Simulation summary

compound & space group & functional & result \\
\hline
Cu3O4Tl & Fm-3m & r2SCAN+U & volumetric mass density 7.58 g/cm³; energy above the convex hull of competing phases 107 meV per atom \\
Pd2S3 & Pmmn & rev-vdW-DF2 & volumetric mass density 4.82 g/cm³; energy above the convex hull of competing phases 74 meV per atom \\
AsGePZn & I212121 & r2SCAN+rVV10 & volumetric mass density 4.83 g/cm³; energy above the convex hull of competing phases 7 meV per atom; cohesive energy 3.33 eV per atom \\
LaO3Sr2 & R-3m & r²SCAN & volumetric mass density 5.11 g/cm³; energy above the convex hull of competing phases 74 meV per atom; cohesive energy 5.62 eV per atom; DOS at E_F 0.17 per eV per atom \\
BaNiTiO4 & P1 & r2SCAN+U & volumetric mass density 6.05 g/cm³; energy above the convex hull of competing phases 33 meV per atom \\
Mn3MoO6 & R-3 & r²SCAN & volumetric mass density 5.18 g/cm³; energy above the convex hull of competing phases 80 meV per atom; cohesive energy 5.26 eV per atom \\
chromic arsenate (CrAsO4) & I41md & r2SCAN+U & volumetric mass density 5.51 g/cm³ \\
Ga5NiSiSr2 & Amm2 & r²SCAN & volumetric mass density 5.62 g/cm³; energy above the convex hull of competing phases 50 meV per atom; cohesive energy 3.50 eV per atom; DOS at E_F 0.33 per eV per atom \\